Computed values

Q: What does r²SCAN give for an O atom (of a hydroxyl; neighbours Zn at 2.20 Å (which has 4 O), In at 2.21 Å (5 O), In at 2.26 Å (5 O); H at 0.975 Å; 0.97 Å from the defect) at interstitial H (charge +1; as a hydroxyl; nearest metals Zn at 2.6 Å, In at 2.6 Å, In at 2.7 Å, Zn at 2.9 Å and Zn at 3.1 Å) in InGaZnO4 in a low-density amorphous state at 5.24 g/cm³ (remark: such values missed their lab check; a learned potential made the glass)?
A: The ¹⁷O quadrupolar coupling constant C_Q is -5.87 MHz and the quadrupolar asymmetry parameter η_Q is 0.50.